First-principles data

We ran r2SCAN on Sb_i in amorphous Al₂O₃ (charge 0 e, most stable site in each amorphous cell, cell-averaged) (remark: not checked against measurements; a learned potential made the glass) and found that its formation energy with μ_Sb = E(bulk Sb) is 3.40 eV and its solution energy referenced to the isolated Sb atom is 0.86 eV.

We ran r2SCAN+rVV10 on one HCl molecule in organosilicate glass (SiCOH) with one methyl group to each Si (modelled as Si22C22O33H66) (at one cell's lowest site, centred 2.51 Å from the nearest atom of the undisturbed glass, closest contact H to O 1.82 Å) (remark: not checked against measurements; the glass is a bond-switching model) and found that its solution energy (relative to the free gas, negative if bound) is -0.42 eV and its zero-point correction to the dissolution energy is 0.06 eV.